First-principles data

Crystal	Symmetry	System	Theory	Remark	Largest atomic spin magnetic moment [μB]
MnZnS2	Cm	Al_Zn center, 1 in 8	PBE0	doubtful	4.402